Calculated properties

Task: estimate the SevenNet-l3i5 (machine-learned potential) result for MgPb$_{2}$S$_{2}$Se (P3m1, no. 156).
Answer: formation energy from the elements -0.68 eV per atom

Task: estimate the PET-MAD-S 1.6+D3(BJ) (machine-learned potential) result for InAl$_{2}$BN$_{4}$ (Cm, no. 8).
Answer: formation energy from the elements -0.65 eV per atom

Task: estimate the PBEsol result for Cd$_{2}$MgS$_{2}$Se (Imm2, no. 44).
Answer: formation energy from the elements -0.84 eV per atom

Task: estimate the PBEsol result for NaIO$_{2}$Br$_{2}$ (Cmcm, no. 63).
Answer: formation energy from the elements -0.74 eV per atom

Q: What does PBE give for YNbO$_{4}$ (yttrium orthoniobate) (P-4m2, no. 115) (remark: doubtful: it includes the strain energy of another functional's geometry)?
A: The formation energy from the elements is -3.08 eV per atom.

Q: What does PBE+U give for Rb$_{2}$K$_{2}$Ni$_{2}$O$_{5}$ (P2$_{1}$/c, no. 14)?
A: The formation energy from the elements is -1.29 eV per atom.

Q: What does PBEsol give for Nb$_{2}$MnCo$_{3}$ (P6$_{3}$/mmc, no. 194)?
A: The formation energy from the elements is -0.22 eV per atom.

Task: estimate the PBE result for ordered Ge$_{0.375}$Si$_{0.625}$ (Amm2, no. 38) (remark: doubtful: it includes the strain energy of another functional's geometry).
Answer: formation energy from the elements 0.03 eV per atom